Q: What does GGA-PBEsol give for Bi at the Cu(111)/B1-TaN(111) CSL interface (Ta termination) (one solute atom per 0.72 nm², matched at 13:9 surface cells, rotated by 13.9°, TaN strained by -2.3% and -2.3%) (remark: not checked against measurements; an idealized interface, with no sites tried inside the TaN; the partner has distorted)?
A: The minimum segregation energy over all sites, relative to a substitutional site in bulk Cu (negative if bound) is -0.43 eV.

Q: What does r²SCAN give for Cu(Hf) Σ11 (113)/[1-10] symmetric tilt grain boundary, fcc Cu host with Hf at the boundary (substituting for Cu 1.2 Å from the boundary plane, one solute atom per 0.85 nm²) (remark: this method missed its lab check)?
A: The solute segregation energy, referenced to a substitutional site in bulk Cu (negative values favour segregation) is -0.20 eV.

Task: estimate the r²SCAN result for Zr at the coincidence interface of Cu(111) with C-terminated 3C-SiC(-1-1-1) (substituting for Cu 0.6 Å from the interface plane, one solute atom per 0.72 nm², matched at 13:9 surface cells, rotated by 13.9°, SiC strained by -1.4% and -1.4%) (remark: not checked against measurements; an idealized interface, with no sites tried inside the SiC).
Answer: solute segregation energy, referenced to a substitutional site in bulk Cu (negative values favour segregation) -1.65 eV

Task: estimate the RPBE result for Na at the coincidence interface of Cu(111) with Ru(0001) (one solute atom per 0.72 nm², matched at 13:12 surface cells, rotated by 16.1°, Ru strained by -2.7% and -2.7%) (remark: not checked against measurements; an idealized interface, with no sites tried inside the Ru).
Answer: minimum segregation energy over all sites, relative to a substitutional site in bulk Cu (negative if bound) -0.22 eV